First-principles data

an isolated pair of neutral Tl and Pb atoms, lowest electronic state found, classical scattering by the repulsive part of the potential, Pb striking Tl at rest, by laboratory energy by scalar-relativistic r2SCAN (remark: not checked against measurements) -> stopping cross section due to elastic nuclear collisions at 201 eV 637 eV Å², stopping cross section due to elastic nuclear collisions at 604 eV 1280 eV Å², stopping cross section due to elastic nuclear collisions at 2014 eV 2540 eV Å², stopping cross section due to elastic nuclear collisions at 6041 eV 4370 eV Å²
coincidence interface of Al-terminated θ-CuAl2(001) with N-terminated WC-type TaN(0001), 3:15 heterointerface supercell, azimuthal angle 15°, misfit strain of 0.1% and -3.7% accommodated in TaN by r²SCAN (remark: this method missed its lab check; an idealized interface; the partner is strained, as a thick film wouldn't be; a lower structure may exist; the parted face is only metastable) -> work of adhesion 4.92 J/m², W_sep, each face keeping its interfacial atoms 5.45 J/m²
tetragonal (P42/nmc) Hf₀.₅Zr₀.₅O₂ co-doped with 3.12 at.% Ge and 3.12 at.% Ti (cation basis), no applied stress, one SQS realization with cell contents Hf₁₅Zr₁₅GeTiO₆₄ by r2SCAN+rVV10 -> volume/cation 33.23 Å^3
non-crystalline SiBCN with 8 atom % H (represented by Si₂₈B₂₄N₅₄C₈H₁₀), one Ar atom, guest in the most stable position of one cell, its centre 2.98 Å from the nearest atom of the empty glass, nearest guest–host pair Ar–H at 2.99 Å by PBE0-D3(BJ) on r2SCAN+rVV10 geometries (remark: not checked against measurements; the glass is a bond-switching model) -> solution energy (relative to the free gas, negative if bound) -0.26 eV
amorphous In-Ga-Zn oxide (In:Ga:Zn = 1:3:6), O atom (bonded to 2 In and 2 Zn; to 2 In and 1 Zn without the defect; 3.67 Å from the defect) at an O vacancy holding one H (charge -1; as H on metal; the missing O was bonded to 1 In, 1 Ga and 1 Zn; nearest metals Ga at 2.1 Å, Zn at 2.3 Å, Zn at 3.1 Å, In at 3.4 Å and Zn at 3.5 Å) by HSE06 on r2SCAN geometries (remark: such values missed their lab check; a learned potential made the glass; it may ionize in a larger cell; metals trap two of the electrons, and in HSE06 such forms are almost never as stable as charge +1; the sign means little, as η is near 1) -> ¹⁷O quadrupole coupling constant (C_Q) -2.42 MHz
the aqueous conversion of [Cu(C7H5O2)(H2O)5]⁺ (octahedral, doublet, ligand bound by 1 carboxyl O) to [Cu(C7H5O2)(H2O)3]⁺ (square pyramidal, doublet, ligand bound by 2 carboxyl O), balanced by liquid water; ligand, in any protonation state: benzoate by PBE0-D3(BJ)/SMD//B3LYP-D4 with no outer waters (remark: not checked against measurements) -> standard Gibbs energy change (ΔG°, 25 °C) 3.2 kJ mol⁻¹
gaseous BCl(OH2), name: aquachloroboron by binary-encounter-Bethe (BEB) theory on Hartree-Fock orbitals with an ωB97M-V threshold (remark: not checked against measurements) -> electron-impact ionization rate constant (Maxwellian EEDF, T_e = 2 eV) 1.2e-16 m³/s, electron-impact ionization rate constant (Maxwellian EEDF, T_e = 3 eV) 1.1e-15 m³/s, electron-impact ionization rate constant (Maxwellian EEDF, T_e = 5 eV) 8e-15 m³/s, electron-impact ionization rate constant (Maxwellian EEDF, T_e = 10 eV) 4.5e-14 m³/s
dissociative electron capture by InCl₂(OCH₂CF₃) in the gas phase giving InCl₂ + OCH₂CF₃⁻ by r2SCAN-D4//ωB97X-D3(BJ) (remark: not checked against measurements) -> thermodynamic threshold energy at 0 K 0.55 eV
1.8 HCl per nm² adsorbed on hydroxylated wurtzite ZnO(0001) with 5.6 bridging OH per nm², surface unit cell of 1.08 nm² by RPBE//r2SCAN+rVV10 (remark: a rebuilt layer, which a real surface needn't reach; the polar slab has an unscreened field) -> vacuum level shift relative to the unmodified surface, referenced to the electrostatic potential deep in the slab 1.40 eV
H⁺ fragment ion production via e⁻ + AlH₂Br → AlHBr + H⁺ + 2e⁻ in the gas phase by r2SCAN-D4//ωB97X-D3(BJ) (remark: not checked against measurements) -> thermodynamic threshold energy at 0 K 16.95 eV
α-cristobalite SiO₂(101) surface with a single-silanol density of 4.9 nm⁻², reaction OH* + aniline → NHPh* + H2O (surface group's replacement), surface cell area 1.63 nm² by r2SCAN+rVV10 -> zero-point correction to E_a from the adsorbed state -0.01 eV, zero-point correction to E_TS, with the separated reactants as the zero of energy 0.05 eV, zero-point vibrational energy (ZPVE) correction to the adsorption energy of the reactant before it reacts 0.06 eV, change in the reaction energy on including ZPE, for separated reactants going to separated products -0.06 eV
perovskite CaTiO3 with 6 Y for Ca and 6 Al for Ti in 8 formula units, one quasi-random cell, stress-free, space group Pm, pseudocubic axes a ≤ b ≤ c by PBEsol (remark: not checked against measurements; the perovskite cell's tilts and polarity may come from its cation order; includes local shifts around the defects) -> mean Ti polar displacement along the a axis 0.000 angstrom, average polar displacement of Ti along b 0.045 angstrom, c component of the average Ti polar displacement 0.036 angstrom, ionic polarization P_ion (nominal charges) 1.1 μC/cm2
gas-phase ion-pair formation e⁻ + Ru(PhEt)(cod) → Ru(cod)⁻ + PhEt⁺ + e⁻, PhEt: ethylbenzene, cod: 1,5-cyclooctadiene by ωB97M-V//ωB97X-D3(BJ) (remark: not checked against measurements) -> thermodynamic threshold energy at 0 K 11.19 eV
amorphous Ga2O3, O atom (bonded to 4 Ga; to 3 Ga without the defect; 3.49 Å from the defect) at an O vacancy holding one H (charge -1; as H on metal; the missing O was bonded to 3 Ga; nearest metals Ga at 1.3 Å, Ga at 1.6 Å, Ga at 2.6 Å, Ga at 3.5 Å and Ga at 3.5 Å) by r²SCAN (remark: such values missed their lab check; a learned potential made the glass; metals trap two of the electrons, and in HSE06 such forms are almost never as stable as charge +1) -> ¹⁷O quadrupole coupling constant (C_Q) 2.61 MHz, EFG tensor asymmetry 0.64
reaction Ir(CH2CHCH2)3(g) → Ir(s) + 3/2 CH3CHCH2(g) + 3/2 CH2CCH2(g) by rev-vdW-DF2 (remark: this method missed its lab check, putting depositions too far uphill) -> reaction energy without zero-point or thermal corrections 0.55 eV, Gibbs reaction energy at 200 °C, all gases at 1 bar each -1.40 eV, Gibbs reaction energy at 300 °C, all gases at 1 bar each -1.78 eV, Gibbs reaction energy at 400 °C, all gases at 1 bar each -2.14 eV
am-Al₂O₃ with 7.2 F per nm² of surface, reaction AlH3* → Al vacancy + AlH3(g) at a top Al atom (originally bonded to 2 O and 2 F), surface unit cell of 1.11 nm² by RPBE//r2SCAN+rVV10 (remark: not checked against measurements; a state may be metastable; one patch of a glass that a learned potential made; the surface is metastable, as it has a lower form) -> energy to desorb the etch product 1.15 eV